Computed values

1. GeSb<sub>2</sub>SeTe<sub>3</sub> (space group R3m), sheet, 2 ML: r²SCAN+rVV10 (remark: doubtful: the k-points may have missed a band edge, or a crossing of bands) ionization potential 5.2 eV